According to HSEsol, Ba₂AgBi in Fm3̄m has a calculated direct gap Eg^dir of 0.73 eV, a theoretical density of 6.83 g/cm3 and a signed distance to the hull of all other phases (positive above) of 41 meV per atom.
According to r²SCAN+rVV10, BaSr₃Zn₄Sn₁₉ in R3c has a net magnetization of 0.00 μB per atom.
According to r²SCAN+rVV10, Cu₂Al₂Te₃Se in C2 has a r2SCAN-BTE κl ∥ a at 300 K of 8.67 W/m·K, a lattice thermal conductivity along the b axis at 300 K (BTE, r2SCAN) of 8.04 W/m·K, a κL,c(300 K) from DFT (r2SCAN) + phonon BTE of 8.52 W/m·K, a phonon mean free path at 50% cumulative lattice thermal conductivity at 300 K (BTE, r2SCAN) of 151.3 nm, an isotopically pure average lattice thermal conductivity at 300 K (r2SCAN, BTE) of 8.59 W/m·K and a r2SCAN BTE 4ph share of heat-carrying phonon scattering at T = 300 K of 14.6 %.
According to HSE06+D3, titanium dibromide in P6₃/mmc has an atomic volume of 23.8 Å³/atom.
At the HSE06 level, BaPbLa₂Ga₂O₈ in P1̄ shows a calculated direct gap Eg^dir of 4.76 eV and a calculated band gap including spin-orbit coupling of 4.46 eV.
At the HSE06 level, MgZnSe₂ in R3m shows a calculated direct gap Eg^dir of 2.67 eV.
At the r2SCAN level, Dy₃Fe₂B₁₀ in P2/m shows a shear modulus G of 167 GPa and a Young's modulus of 386 GPa.
According to r2SCAN, LiCu2VS4 in P-42m has a theoretical density of 3.05 g/cm3, a signed distance to the hull of all other phases (positive above) of -5 meV per atom and an E_coh per atom of 4.14 eV atom⁻¹.